Relaxed structures from a DFT study of Cd on Ga's site at the Sb core of the 90° Shockley partial in GaSb (F-43m)

They can include metastable forms and reference structures, such as a clean host or a free molecule. Learned potentials proposed many of the starting structures, and made any amorphous part.

The defect in the dipole's cell (CdGa287Sb288, charge +1), relaxed in r2SCAN:
576
Lattice="21.2393 -21.3152 0.0118 23.7565 21.3152 -0.032 0 0 17.3492" pbc="T T T"
Sb 22.109 -18.206 0.013
Ga 24.587 -17.307 0.013
Sb 16.958 -14.648 0.008
Sb 24.478 -14.649 0.008
Ga 19.466 -13.756 0.013
Ga 26.947 -13.716 0.002
Sb 11.88 -11.087 0.023
Sb 19.435 -11.09 0.008
Sb 26.916 -11.074 -0.001
Ga 21.944 -10.208 0.005
Sb 29.432 -7.56 -0.005
Sb 21.982 -7.545 0.006
Ga 24.49 -6.656 0.001
Ga 31.926 -6.692 0.015
Ga 9.309 -6.616 0.017
Ga 16.982 -6.644 0
Sb 39.222 -4.132 -0.011
Sb 24.616 -3.993 0
Sb 31.99 -4.041 0.016
Sb 9.218 -3.948 0.018
Ga 4.152 -3.099 0.019
Ga 19.656 -3.109 -0.001
Ga 27.128 -3.093 -0.01
Sb 20.011 -0.46 -0.001
Ga 1.228 0.451 0.033
Sb 38.309 3.033 -0.015
Sb 22.859 3.102 -0.005
Sb 15.522 3.23 -0.001
Ga 25.384 4.009 -0.008
Ga 40.805 4 -0.015
Ga 18 4.051 -0.002
Sb 18.072 6.685 0.005
Sb 25.506 6.668 -0.004
Sb 33.08 6.654 0.043
Ga 28.028 7.55 0
Ga 35.622 7.533 -0.006
Ga 20.558 7.559 -0.004
Sb 13.124 10.179 -0.016
Sb 20.582 10.205 0.002
Sb 28.068 10.216 -0.002
Ga 15.611 11.043 0.023
Ga 23.068 11.106 -0.007
Ga 30.582 11.109 0.012
Sb 23.029 13.763 -0.009
Sb 30.558 13.78 -0.004
Ga 18.065 14.551 -0.008
Ga 25.521 14.657 -0.011
Sb 25.411 17.317 -0.017
Ga 20.409 18.176 -0.012
Sb 3.771 -0.443 0.097
Ga 8.596 0.436 0.08
Ga 33.057 3.975 0.063
Sb 15.584 13.679 0.062
Ga 34.493 -3.235 0.22
Ga 14.95 0.669 0.332
Sb 35.031 -0.687 0.826
Ga 12.659 0.66 1.336
Sb 37.676 -0.69 1.945
Sb 13.23 -3.856 2.005
Sb 11.874 3.15 2.026
Sb 30.624 -11.1 2.145
Ga 13.174 -6.547 2.096
Ga 15.857 -3.046 2.141
Sb 31.119 -0.496 2.113
Sb 23.733 -0.445 2.145
Ga 26.286 0.457 2.08
Ga 42.523 0.468 2.147
Sb 26.638 3.106 2.149
Ga 7.028 4.057 2.122
Ga 14.29 4.14 2.132
Ga 9.415 7.586 2.101
Sb 18.37 -18.198 2.174
Ga 20.86 -17.296 2.181
Sb 20.74 -14.641 2.177
Sb 28.182 -14.62 2.153
Ga 15.643 -13.801 2.177
Ga 23.233 -13.756 2.173
Sb 15.645 -11.109 2.17
Sb 23.194 -11.099 2.17
Ga 33.126 -10.288 2.161
Ga 10.623 -10.155 2.195
Ga 18.167 -10.21 2.179
Ga 25.684 -10.203 2.171
Sb 33.118 -7.663 2.165
Sb 25.714 -7.55 2.168
Sb 10.636 -7.457 2.181
Sb 18.209 -7.535 2.185
Ga 20.736 -6.659 2.175
Ga 28.21 -6.672 2.16
Sb 5.457 -3.961 2.196
Sb 20.866 -3.994 2.182
Sb 28.308 -4.015 2.16
Ga 38.02 -3.306 2.181
Ga 30.804 -3.152 2.181
Ga 23.394 -3.096 2.164
Ga 7.968 -3.021 2.229
Sb 16.409 -0.428 2.241
Ga 18.901 0.445 2.198
Ga 5.079 0.461 2.248
Sb 4.588 3.105 2.171
Sb 19.153 3.101 2.17
Ga 36.913 3.84 2.157
Ga 21.649 3.996 2.165
Ga 29.21 3.965 2.153
Sb 29.297 6.646 2.162
Sb 36.875 6.559 2.152
Sb 21.769 6.653 2.166
Sb 14.351 6.752 2.17
Ga 31.831 7.539 2.217
Ga 16.85 7.554 2.173
Ga 24.267 7.559 2.164
Sb 16.856 10.187 2.188
Sb 24.31 10.221 2.165
Sb 31.863 10.228 2.187
Ga 19.339 11.072 2.174
Ga 26.815 11.117 2.164
Sb 19.3 13.717 2.176
Sb 26.792 13.782 2.161
Ga 21.771 14.631 2.163
Ga 29.299 14.687 2.168
Sb 21.659 17.285 2.154
Ga 24.127 18.193 2.151
Sb 23.785 20.853 2.163
Ga 35.602 -6.837 2.285
Sb 34.266 3.005 2.274
Sb 35.573 -4.216 2.388
Sb 7.669 -0.357 2.412
Ga 33.562 0.425 2.672
Sb 12.669 -0.376 3.869
Ga 12.075 -2.974 4.226
Ga 29.873 0.445 4.227
Ga 38.666 0.438 4.206
Ga 10.673 4.102 4.225
Sb 22.115 -18.202 4.35
Sb 16.959 -14.654 4.341
Sb 24.471 -14.653 4.343
Ga 19.468 -13.763 4.343
Ga 26.952 -13.767 4.337
Sb 19.439 -11.1 4.341
Sb 26.901 -11.12 4.335
Ga 29.386 -10.253 4.32
Ga 14.389 -10.161 4.328
Ga 21.947 -10.217 4.338
Sb 21.986 -7.556 4.337
Sb 29.382 -7.62 4.328
Sb 14.41 -7.465 4.302
Ga 31.884 -6.849 4.332
Ga 24.488 -6.658 4.334
Sb 31.881 -4.231 4.33
Sb 24.61 -4.001 4.329
Ga 19.62 -3.088 4.346
Ga 27.116 -3.108 4.324
Sb 27.382 -0.453 4.296
Sb 41.24 -0.469 4.254
Ga 1.251 0.462 4.333
Ga 22.537 0.45 4.349
Sb 15.44 3.101 4.278
Sb 22.871 3.101 4.33
Sb 38.308 3.084 4.313
Sb 8.2 3.226 4.324
Ga 17.927 3.98 4.331
Ga 25.397 4.004 4.318
Ga 40.828 3.998 4.306
Sb 18.04 6.634 4.341
Sb 10.652 6.732 4.256
Sb 25.519 6.67 4.326
Ga 20.531 7.523 4.334
Ga 35.625 7.504 4.331
Ga 13.128 7.593 4.337
Ga 28.041 7.563 4.323
Sb 13.118 10.216 4.341
Sb 20.568 10.176 4.336
Sb 28.091 10.239 4.327
Ga 23.053 11.089 4.334
Ga 30.609 11.16 4.343
Sb 23.019 13.747 4.332
Sb 30.621 13.847 4.332
Ga 25.509 14.642 4.327
Sb 25.391 17.301 4.321
Ga 20.417 18.193 4.319
Ga 24.594 -17.303 4.351
Sb 11.88 -11.107 4.353
Ga 16.955 -6.61 4.35
Ga 9.391 -6.496 4.359
Sb 39.23 -4.094 4.373
Sb 17.047 -3.936 4.36
Sb 9.414 -3.784 4.359
Ga 4.121 -3.112 4.352
Sb 3.76 -0.452 4.354
Sb 19.987 -0.44 4.418
Ga 15.153 0.43 4.391
Sb 30.435 3.064 4.352
Sb 33.086 6.601 4.403
Ga 15.626 11.015 4.372
Sb 15.612 13.639 4.416
Ga 18.065 14.576 4.355
Ga 34.295 -3.294 4.542
Ga 33.059 3.901 4.454
Ga 8.786 0.659 4.679
Sb 33.779 -0.704 5.111
Ga 11.069 0.647 5.69
Sb 31.121 -0.675 6.267
Sb 37.668 -0.512 6.436
Ga 42.495 0.453 6.423
Sb 11.823 3.136 6.374
Ga 9.424 7.574 6.444
Sb 18.349 -18.208 6.515
Ga 20.846 -17.309 6.518
Sb 20.727 -14.651 6.517
Sb 28.181 -14.611 6.522
Ga 23.224 -13.769 6.515
Ga 15.694 -13.747 6.51
Sb 15.668 -11.074 6.494
Sb 23.182 -11.111 6.511
Sb 30.628 -11.104 6.487
Ga 33.118 -10.256 6.521
Ga 10.623 -10.169 6.522
Ga 18.188 -10.199 6.507
Ga 25.672 -10.222 6.502
Sb 25.693 -7.572 6.505
Sb 33.11 -7.629 6.529
Sb 10.636 -7.47 6.522
Sb 18.226 -7.534 6.502
Ga 20.749 -6.66 6.504
Ga 28.187 -6.715 6.5
Ga 13.169 -6.554 6.491
Sb 28.248 -4.072 6.503
Sb 5.433 -3.99 6.511
Sb 20.877 -4 6.499
Sb 13.218 -3.86 6.478
Ga 30.738 -3.279 6.482
Ga 37.965 -3.179 6.51
Ga 23.403 -3.103 6.5
Ga 7.933 -3.044 6.507
Sb 23.744 -0.454 6.508
Ga 26.249 0.477 6.482
Sb 4.587 3.12 6.51
Sb 19.127 3.089 6.505
Sb 26.617 3.121 6.498
Ga 14.308 4.001 6.463
Ga 21.639 3.98 6.494
Ga 29.169 4.006 6.49
Ga 37.037 3.98 6.524
Ga 7.039 4.069 6.52
Sb 21.763 6.641 6.501
Sb 14.331 6.65 6.486
Sb 29.281 6.672 6.501
Sb 36.943 6.652 6.501
Ga 16.822 7.513 6.512
Ga 24.264 7.544 6.494
Ga 31.818 7.549 6.539
Sb 16.85 10.153 6.536
Sb 24.307 10.206 6.498
Sb 31.858 10.233 6.514
Ga 19.334 11.046 6.506
Ga 26.811 11.098 6.496
Sb 19.308 13.692 6.507
Sb 26.782 13.763 6.493
Ga 21.771 14.637 6.499
Ga 29.284 14.665 6.491
Sb 21.663 17.298 6.492
Ga 24.135 18.206 6.491
Sb 23.804 20.87 6.468
Ga 35.601 -6.811 6.582
Sb 35.569 -4.181 6.65
Ga 15.811 -3.01 6.552
Sb 7.34 -0.428 6.613
Ga 18.675 0.447 6.578
Ga 4.862 0.46 6.556
Sb 34.515 3.061 6.631
Sb 16.073 -0.35 6.734
Ga 35.242 0.486 6.958
Sb 11.066 -0.41 8.204
Ga 30.105 0.452 8.534
Sb 14.443 -7.514 8.639
Ga 11.723 -3.004 8.552
Sb 27.527 -0.456 8.586
Sb 41.386 -0.47 8.627
Ga 38.895 0.42 8.565
Sb 30.467 3.093 8.63
Ga 10.688 4.084 8.559
Sb 10.644 6.712 8.611
Ga 13.133 7.55 8.65
Sb 22.11 -18.204 8.689
Ga 24.589 -17.307 8.688
Sb 16.961 -14.642 8.686
Sb 24.478 -14.649 8.683
Ga 19.469 -13.753 8.688
Ga 26.947 -13.717 8.677
Sb 11.879 -11.098 8.695
Sb 19.435 -11.089 8.683
Sb 26.915 -11.076 8.674
Ga 14.4 -10.195 8.668
Ga 21.944 -10.208 8.68
Ga 29.409 -10.21 8.656
Sb 29.427 -7.565 8.67
Sb 21.979 -7.546 8.68
Ga 24.487 -6.658 8.676
Ga 31.921 -6.703 8.691
Ga 9.309 -6.616 8.689
Ga 16.98 -6.647 8.674
Sb 31.968 -4.052 8.692
Sb 39.209 -4.107 8.658
Sb 17.104 -3.984 8.668
Sb 24.607 -3.996 8.675
Sb 9.219 -3.948 8.692
Ga 4.155 -3.097 8.694
Ga 19.654 -3.111 8.674
Ga 27.116 -3.1 8.667
Sb 20.008 -0.462 8.673
Ga 1.238 0.454 8.705
Ga 22.52 0.453 8.654
Sb 8.263 3.113 8.659
Sb 22.857 3.101 8.668
Sb 38.336 3.051 8.684
Sb 15.521 3.229 8.674
Ga 33.074 3.909 8.744
Ga 18 4.05 8.675
Ga 25.38 4.009 8.665
Ga 40.831 4.01 8.667
Sb 33.091 6.608 8.695
Sb 18.072 6.682 8.683
Sb 25.503 6.668 8.669
Ga 35.624 7.518 8.671
Ga 20.559 7.554 8.671
Ga 28.024 7.551 8.672
Sb 13.125 10.178 8.659
Sb 20.585 10.2 8.677
Sb 28.067 10.217 8.67
Ga 15.614 11.036 8.7
Ga 23.069 11.104 8.667
Ga 30.58 11.114 8.679
Sb 15.587 13.672 8.743
Sb 23.032 13.762 8.666
Sb 30.557 13.783 8.667
Ga 18.06 14.566 8.661
Ga 25.524 14.656 8.663
Sb 25.416 17.316 8.657
Ga 20.406 18.178 8.66
Sb 3.777 -0.441 8.771
Ga 8.598 0.436 8.755
Ga 34.473 -3.264 8.864
Ga 14.951 0.669 9.007
Sb 34.992 -0.683 9.373
Ga 12.661 0.66 10.011
Sb 37.628 -0.662 10.618
Sb 13.231 -3.856 10.679
Sb 11.875 3.15 10.701
Sb 28.182 -14.62 10.828
Ga 23.233 -13.756 10.848
Sb 15.645 -11.109 10.846
Sb 23.193 -11.099 10.845
Sb 30.624 -11.101 10.821
Ga 33.126 -10.29 10.835
Ga 25.683 -10.204 10.846
Sb 33.114 -7.665 10.841
Sb 25.711 -7.552 10.843
Ga 28.206 -6.675 10.835
Ga 13.175 -6.547 10.769
Sb 28.302 -4.019 10.834
Ga 38.003 -3.28 10.847
Ga 23.392 -3.097 10.843
Ga 15.858 -3.046 10.816
Sb 31.079 -0.498 10.769
Sb 23.722 -0.446 10.822
Ga 26.269 0.46 10.763
Ga 42.527 0.469 10.807
Sb 4.589 3.105 10.847
Sb 19.153 3.099 10.846
Sb 26.634 3.107 10.82
Ga 21.65 3.995 10.841
Ga 29.203 3.972 10.828
Ga 7.028 4.057 10.797
Ga 14.29 4.14 10.807
Sb 29.295 6.65 10.83
Sb 36.875 6.559 10.834
Sb 21.77 6.651 10.841
Sb 14.352 6.752 10.845
Ga 9.415 7.586 10.776
Ga 24.268 7.558 10.839
Sb 24.311 10.22 10.84
Sb 31.863 10.226 10.842
Ga 19.339 11.072 10.842
Ga 26.815 11.116 10.838
Sb 19.3 13.717 10.839
Sb 26.793 13.782 10.836
Ga 21.772 14.63 10.834
Ga 29.3 14.687 10.841
Sb 21.66 17.285 10.823
Ga 24.129 18.193 10.821
Sb 23.787 20.853 10.826
Sb 18.373 -18.197 10.858
Ga 20.863 -17.295 10.859
Sb 20.74 -14.641 10.852
Ga 15.644 -13.801 10.856
Ga 10.623 -10.156 10.864
Ga 18.167 -10.211 10.855
Sb 10.637 -7.458 10.853
Sb 18.209 -7.535 10.86
Ga 20.736 -6.66 10.851
Sb 5.459 -3.961 10.87
Sb 20.865 -3.995 10.858
Ga 30.796 -3.157 10.865
Ga 7.969 -3.021 10.903
Sb 16.41 -0.428 10.917
Ga 18.903 0.444 10.876
Ga 5.081 0.461 10.924
Ga 36.913 3.84 10.85
Ga 31.831 7.538 10.862
Ga 16.85 7.555 10.851
Sb 16.856 10.189 10.868
Ga 35.594 -6.824 10.95
Sb 34.264 2.998 10.966
Sb 35.56 -4.198 11.05
Sb 7.67 -0.357 11.088
Ga 33.522 0.415 11.272
Sb 12.669 -0.376 12.544
Ga 12.075 -2.974 12.9
Sb 41.251 -0.471 12.906
Ga 29.872 0.449 12.904
Ga 38.68 0.428 12.917
Ga 10.673 4.102 12.9
Sb 10.652 6.733 12.931
Sb 22.115 -18.203 13.027
Ga 24.594 -17.304 13.027
Sb 16.957 -14.656 13.02
Sb 24.47 -14.654 13.018
Ga 19.466 -13.765 13.018
Ga 26.951 -13.769 13.012
Sb 11.88 -11.098 13.026
Sb 19.439 -11.1 13.016
Sb 26.899 -11.123 13.01
Ga 29.383 -10.257 12.995
Ga 14.391 -10.155 13.003
Ga 21.947 -10.217 13.013
Sb 21.987 -7.555 13.012
Sb 29.376 -7.625 13.003
Sb 14.411 -7.461 12.977
Ga 31.877 -6.855 13.008
Ga 24.489 -6.657 13.009
Ga 16.956 -6.608 13.026
Ga 9.391 -6.497 13.032
Sb 31.884 -4.243 13.005
Sb 39.232 -4.104 13.024
Sb 24.613 -4 13.006
Sb 17.048 -3.934 13.036
Sb 9.414 -3.785 13.034
Ga 4.121 -3.113 13.027
Ga 19.621 -3.087 13.022
Ga 27.119 -3.105 13.002
Sb 3.757 -0.453 13.027
Sb 27.382 -0.449 12.969
Ga 1.247 0.46 13.004
Ga 22.54 0.451 13.032
Sb 15.441 3.101 12.953
Sb 22.873 3.102 13.006
Sb 30.429 3.074 13.02
Sb 38.291 3.076 13.012
Sb 8.2 3.226 12.999
Ga 17.928 3.98 13.007
Ga 25.399 4.005 12.995
Ga 40.811 3.993 12.986
Sb 18.041 6.635 13.017
Sb 25.521 6.67 13.001
Ga 20.532 7.525 13.007
Ga 35.623 7.517 13.008
Ga 13.129 7.595 13.012
Ga 28.043 7.564 12.998
Sb 13.118 10.218 13.016
Sb 20.568 10.178 13.008
Sb 28.092 10.239 13.001
Ga 15.62 11.033 13.045
Ga 23.054 11.089 13.008
Ga 30.612 11.154 13.009
Sb 23.018 13.748 13.005
Sb 30.622 13.843 13.002
Ga 18.064 14.572 13.014
Ga 25.508 14.642 13.001
Sb 25.39 17.301 12.994
Ga 20.415 18.191 12.986
Sb 19.99 -0.439 13.096
Ga 15.154 0.43 13.066
Ga 33.033 3.963 13.112
Sb 33.073 6.642 13.053
Sb 15.601 13.66 13.09
Ga 34.283 -3.264 13.195
Ga 8.784 0.659 13.355
Sb 33.827 -0.687 13.687
Ga 11.068 0.647 14.365
Sb 31.173 -0.677 14.899
Sb 11.823 3.136 15.049
Sb 37.716 -0.586 15.107
Ga 42.489 0.446 15.095
Ga 14.308 4.002 15.138
Ga 9.425 7.575 15.119
Sb 23.8 20.868 15.139
Sb 18.342 -18.213 15.189
Ga 20.839 -17.312 15.193
Sb 20.726 -14.653 15.192
Sb 28.181 -14.61 15.197
Ga 23.222 -13.77 15.19
Ga 15.698 -13.731 15.185
Sb 15.674 -11.061 15.169
Sb 23.182 -11.111 15.186
Sb 30.63 -11.102 15.162
Ga 10.623 -10.164 15.197
Ga 18.192 -10.192 15.182
Ga 25.672 -10.221 15.177
Ga 33.119 -10.25 15.197
Sb 25.695 -7.571 15.18
Sb 33.114 -7.623 15.203
Sb 10.636 -7.466 15.197
Sb 18.23 -7.528 15.177
Ga 20.753 -6.656 15.179
Ga 28.189 -6.711 15.175
Ga 13.169 -6.552 15.166
Sb 28.261 -4.068 15.177
Sb 5.431 -3.994 15.186
Sb 20.881 -3.997 15.175
Sb 13.218 -3.858 15.153
Ga 30.753 -3.27 15.153
Ga 38.008 -3.207 15.181
Ga 23.408 -3.101 15.176
Ga 7.931 -3.045 15.182
Ga 15.812 -3.009 15.227
Sb 23.757 -0.453 15.188
Ga 4.856 0.458 15.231
Ga 26.267 0.474 15.167
Sb 4.588 3.12 15.185
Sb 19.129 3.089 15.18
Sb 26.62 3.12 15.174
Ga 21.641 3.983 15.17
Ga 29.17 4.007 15.166
Ga 36.977 4.008 15.195
Ga 7.04 4.069 15.194
Sb 21.764 6.645 15.176
Sb 14.331 6.651 15.16
Sb 29.283 6.673 15.177
Sb 36.95 6.678 15.176
Ga 16.82 7.519 15.185
Ga 24.267 7.544 15.17
Ga 31.816 7.56 15.213
Sb 16.846 10.161 15.207
Sb 24.307 10.207 15.174
Sb 31.857 10.241 15.188
Ga 19.333 11.048 15.177
Ga 26.813 11.098 15.171
Sb 19.305 13.692 15.174
Sb 26.781 13.763 15.168
Ga 21.768 14.638 15.171
Ga 29.286 14.66 15.166
Sb 21.658 17.297 15.163
Ga 24.131 18.205 15.163
Ga 35.595 -6.768 15.26
Sb 35.572 -4.137 15.321
Sb 7.336 -0.429 15.288
Ga 18.676 0.448 15.254
Sb 34.427 3.2 15.276
Sb 16.074 -0.348 15.409
Cd 35.255 0.606 15.707
Sb 11.064 -0.41 16.878
Ga 11.722 -3.004 17.227
Ga 30.175 0.445 17.187
Ga 38.91 0.399 17.212
Ga 10.688 4.084 17.233
Ga 14.402 -10.188 17.343
Ga 29.41 -10.206 17.33
Sb 14.445 -7.509 17.314
Sb 17.105 -3.981 17.343
Sb 27.573 -0.453 17.264
Sb 41.402 -0.473 17.313
Ga 22.525 0.454 17.33
Sb 8.263 3.113 17.334
Sb 30.474 3.098 17.306
Sb 10.643 6.712 17.286
Ga 13.132 7.551 17.325
